r²SCAN+D3(BJ) run on tetragonal SnCdBeSiP4 [I-4, tetragonal] finished: formation energy per atom = -0.23 eV atom⁻¹
LDA run on trigonal TeSbBr [P3m1, trigonal] finished: formation energy per atom = -0.50 eV atom⁻¹
PBEsol run on In4AsP2Te [Cmmm] finished: formation energy per atom = -0.06 eV atom⁻¹
PBEsol run on BeCu2GeS4 [I-42m] finished: formation energy per atom = -0.54 eV atom⁻¹